| compound | space group | case | method | remark | result |
|---|---|---|---|---|---|
| Zr4Ir2Co | R-3m | +1% biaxial strain in the (0001) plane | PET-OMat-S (machine-learned potential) | - | energy relative to the unstrained structure 1.805 meV/atom; direction-averaged in-plane stress σip (positive for tension) 1.519 GPa |
| AgZn5 | Cmmm | under biaxial strain of +2.4% in the (001) plane, other dimensions fixed | DFT (r2SCAN) | doubtful | energy relative to the unstrained structure 9.432 meV/atom |
| 21H-silicon carbide | P3m1 | +1.5% biaxial strain parallel to (0001) | PET-OMAD-S (machine-learned potential) | - | energy relative to the unstrained structure 8.007 meV/atom; direction-averaged in-plane stress σip (positive for tension) 8.033 GPa |
| MgAsP | C222 | +1.5% shear strain between [001] and [010] | MACE-MPA-0 (machine-learned potential) | - | energy relative to the unstrained structure 0.309 meV/atom; shear stress 0.290 GPa |
| BaPt3Cu2 | P6/mmm | +2.4% [0001] uniaxial strain, lateral dimensions fixed | PET-OMAD-S (machine-learned potential) | - | energy relative to the unstrained structure 6.853 meV/atom; σ_uniaxial (tensile > 0) 5.041 GPa |
| Mn6GaGe | P4/mmm | +1% biaxial strain parallel to (100) | hybrid DFT (HSE06) | doubtful | energy relative to the unstrained structure 1.313 meV/atom; direction-averaged in-plane stress σip (positive for tension) 1.229 GPa |
| ordered Ta0.25Nb0.75B | Pm-3m | +0.8% [110] uniaxial strain | PET-MAD-S 1.6 (machine-learned potential) | - | energy relative to the unstrained structure 0.750 meV/atom; σ_uniaxial (tensile > 0) 2.405 GPa |
| Hg4STe3 | P-43m | -1.5% biaxial strain in the (001) plane | SevenNet-l3i5+D3(BJ) (machine-learned potential) | - | energy relative to the unstrained structure 1.098 meV/atom; direction-averaged in-plane stress σip (positive for tension) -0.357 GPa |
| γ-nickel | - | -0.75% [111] uniaxial strain | MEAM (force field) | - | energy relative to the unstrained structure 0.619 meV/atom; σ_uniaxial (tensile > 0) -2.426 GPa |
| germanium(IV) fluoride (GeF4) | C2/c | +2% biaxial strain parallel to (010) | rVV10 | - | energy relative to the unstrained structure 0.845 meV/atom; direction-averaged in-plane stress σip (positive for tension) 0.449 GPa |
| platinum tetrafluoride (PtF4) | I41md | +1.5% [110] uniaxial strain | BLYP | - | energy relative to the unstrained structure -0.214 meV/atom; σ_uniaxial (tensile > 0) 0.224 GPa |
| B8 aluminum arsenide | - | +2% [0001] uniaxial strain | DFT (r2SCAN) | doubtful | energy relative to the unstrained structure 2.527 meV/atom |
| Ti2TaNbCo4Al4 | Cm | -3% biaxial strain parallel to (001) | PET-OMat-S (machine-learned potential) | - | energy relative to the unstrained structure 21.44 meV/atom; direction-averaged in-plane stress σip (positive for tension) -8.254 GPa |
| TiCo | Pm-3m | -2.4% uniaxial strain along [111] | BEEF-vdW | - | energy relative to the unstrained structure 4.883 meV/atom; σ_uniaxial (tensile > 0) -4.707 GPa |
| Fe2PtAl3 | P4/mmm | +2% [100] uniaxial strain | PET-OMat-S (machine-learned potential) | - | energy relative to the unstrained structure 1.972 meV/atom; σ_uniaxial (tensile > 0) 2.461 GPa |
| AlGa3Te3Se | Cm | +0.5% biaxial strain parallel to (001) | r2SCAN+D3(BJ) | - | energy relative to the unstrained structure 0.416 meV/atom; direction-averaged in-plane stress σip (positive for tension) 0.517 GPa |
| layered LiCrO2 | R-3m | +1.6% uniaxial strain along [0001] | rigid-ion Morse (force field) | not the ground state | energy relative to the unstrained structure 1.172 meV/atom; σ_uniaxial (tensile > 0) 2.669 GPa |
| rhenium triboride (ReB3) | R-3m | under biaxial strain of +3% in the (0001) plane, other dimensions fixed | PET-MAD-S 1.6 (machine-learned potential) | - | energy relative to the unstrained structure 32.80 meV/atom; direction-averaged in-plane stress σip (positive for tension) 18.49 GPa |
| rhombohedral LaAlO3 | R-3c | +1% biaxial strain in the (10-10) plane | DFT (PBEsol) | - | energy relative to the unstrained structure 1.555 meV/atom; direction-averaged in-plane stress σip (positive for tension) 3.013 GPa |
| Mg2LaSmCu4 | P-6m2 | -1% [0001] uniaxial strain | MACE-MPA-0 (machine-learned potential) | - | energy relative to the unstrained structure 0.265 meV/atom; σ_uniaxial (tensile > 0) -0.423 GPa |
| ScAg2O4 | I41/a | under biaxial strain of +2% in the (001) plane, other dimensions fixed | DFT (PBEsol) | - | energy relative to the unstrained structure 9.265 meV/atom; direction-averaged in-plane stress σip (positive for tension) 6.676 GPa |
| V5Ga4 | I4/mmm | +1.5% biaxial strain parallel to (001) | MACE-MPA-0 (machine-learned potential) | - | energy relative to the unstrained structure 2.122 meV/atom; direction-averaged in-plane stress σip (positive for tension) 1.581 GPa |
| Mg6Si2NF | Fm-3m | +1.6% biaxial strain parallel to (111) | TPSS | - | energy relative to the unstrained structure 3.453 meV/atom; direction-averaged in-plane stress σip (positive for tension) 2.225 GPa |
| In2GaAlO6 | Cm | under biaxial strain of +1% in the (010) plane, other dimensions fixed | DFT (PBEsol) | - | energy relative to the unstrained structure 2.055 meV/atom; direction-averaged in-plane stress σip (positive for tension) 3.211 GPa |
| Ag4Al3 | I4mm | +2.4% biaxial strain parallel to (001) | PET-OMAD-S (machine-learned potential) | - | energy relative to the unstrained structure 5.979 meV/atom; direction-averaged in-plane stress σip (positive for tension) 2.272 GPa |
| TlSe-type In0.5Ga0.5Se | - | +0.8% [110] uniaxial strain | DFT (r2SCAN) | - | energy relative to the unstrained structure 0.178 meV/atom; σ_uniaxial (tensile > 0) 0.274 GPa |
| Pd2NiSi4 | C2/m | +0.8% uniaxial strain along [100] | MACE-MPA-0 (machine-learned potential) | - | energy relative to the unstrained structure 0.202 meV/atom; σ_uniaxial (tensile > 0) 0.545 GPa |
| Li2NiBr5 | Cm | under biaxial strain of +1.6% in the (010) plane, other dimensions fixed | PET-OMat-S (machine-learned potential) | - | energy relative to the unstrained structure 1.042 meV/atom; direction-averaged in-plane stress σip (positive for tension) 0.359 GPa |
| RhCo6Pt | P4/mmm | under biaxial strain of -4.5% in the (100) plane, other dimensions fixed | MACE-MPA-0 (machine-learned potential) | - | energy relative to the unstrained structure 84.80 meV/atom; direction-averaged in-plane stress σip (positive for tension) -28.90 GPa |
| rutile VO2 | P42/mnm | -2.25% uniaxial strain along [110], other dimensions held | MACE-MPA-0 (machine-learned potential) | - | energy relative to the unstrained structure 6.440 meV/atom; σ_uniaxial (tensile > 0) -9.133 GPa |
| Nb5Mn4Ru | P4/mmm | under biaxial strain of +3% in the (001) plane, other dimensions fixed | DFT (PBEsol) | - | energy relative to the unstrained structure 41.67 meV/atom; direction-averaged in-plane stress σip (positive for tension) 15.06 GPa |
| A15 V3Ge | - | +1% [110] uniaxial strain | PET-OMAD-S (machine-learned potential) | - | energy relative to the unstrained structure 0.702 meV/atom; σ_uniaxial (tensile > 0) 1.747 GPa |